Computed values

Crystal	Symmetry	Case	Functional	Remark	Result
V2Te3	-	Bi incorporated on the Te sublattice (site 1 of 3) in a sheet, 5.56% Bi	r2SCAN+SOC	-	density of states within about 0.4 eV of the Fermi level 0.526 states/eV per atom
beta-Ti3Au	Pm-3n, #223	-	DFT (PBEsol)	-	density of states within about 0.4 eV of the Fermi level 1.081 states/eV per atom
TaRh7	Fm-3m, #225	Ir incorporated on the Rh sublattice (next to 12 Rh), 1 in 28	r2SCAN+rVV10	-	density of states within about 0.4 eV of the Fermi level 0.973 states/eV per atom
BaSi2	P6/mmm, #191	Mg incorporated on the Si sublattice, 1 in 24	r2SCAN+SOC	doubtful: the cells may differ in a second way, such as a distortion that only some of them made, so their differences needn't come from the stated change	density of states within about 0.4 eV of the Fermi level 0.443 states/eV per atom
Nb2WReSe8	Pmm2, #25	In incorporated on the Re sublattice, 1 in 4	HSE06+D3(BJ)	doubtful: the cell isn't fully relaxed	density of states within about 0.4 eV of the Fermi level 0.179 states/eV per atom; spin polarisation near the Fermi level -44.71 %; net spin moment of the cell 6.01 μB; largest spin moment on one atom 0.568 μB
Hf2S	P63/mmc, #194	Pd incorporated on the Hf sublattice, 6.25% Pd	DFT (PBEsol)	-	density of states within about 0.4 eV of the Fermi level 0.514 states/eV per atom
Au2Zn3	P-3m1, #164	Pd incorporated on the Au sublattice, 1 in 18	HISS	-	density of states within about 0.4 eV of the Fermi level 0.302 states/eV per atom
Ta5W2	R-3m	neutral W-on-Ta antisite (next to 7 Ta and 1 W), 28-atom cell	DFT (PBEsol)	-	density of states within about 0.4 eV of the Fermi level 0.910 states/eV per atom